bare platinum(111), reaction Mo(NtBu)2(NMe2)2 → Mo(NtBu)2(NMe2)* + NMe2* (Mo(NtBu)2(NMe2)2 = bis(tert-butylimido)bis(dimethylamido)molybdenum), 1.07 nm² cell | r2SCAN+rVV10 (remark: its electronic state is in doubt; the saddle may be that of another motion) | Mo-N distance at the transition state (a bond that the reaction breaks) 3.10 Å | lower bound on the transition state's imaginary frequency 49 cm-1
clean (100)-oriented TiN surface, reaction Mo(MeCp)(CO)2(NO) → Mo(MeCp)(CO)2* + NO* (Mo(MeCp)(CO)2(NO) = dicarbonyl(methylcyclopentadienyl)(nitrosyl)molybdenum), 1.16 nm² cell | r2SCAN+rVV10 (remark: a structure isn't fully relaxed) | Mo-N distance at the transition state (a bond that the reaction breaks) 2.63 Å | lower bound on the transition state's imaginary frequency 234 cm-1
AlN(0001) with three NH2 and one NH3 per four surface Al atoms, reaction Mo(CO)6 → Mo(CO)5* + CO, 1.00 nm² cell | r2SCAN+rVV10 (remark: the polar slab has an unscreened field) | Mo-N distance at the transition state (a bond that the reaction forms) 3.40 Å | Mo-C distance at the transition state (a bond that the reaction breaks) 3.16 Å | lower bound on the transition state's imaginary frequency 74 cm-1 | zero-point correction to the transition-state energy (relative to the separated reactants) -0.03 eV
beta-Si3N4 (0001) surface, 6.0 NH2/nm² + 6.0 NH/nm², reaction N-MoF5* + N2H4 → N-MoF4(NHNH2)* + HF (co-reactant's ligand exchange; following N-H* + MoF6 → N-MoF5* + HF; the grafted Mo is bonded to one N of the surface; one surface proton has also moved), 1.50 nm² cell | r2SCAN+rVV10 (remark: the saddle covers only a later part of the step) | Mo-N distance at the transition state (a bond that the reaction forms) 2.14 Å | N-H distance at the transition state (a bond that the reaction breaks) 1.21 Å | Mo-F distance at the transition state (a bond that the reaction breaks) 3.69 Å | lower bound on the transition state's imaginary frequency 71 cm-1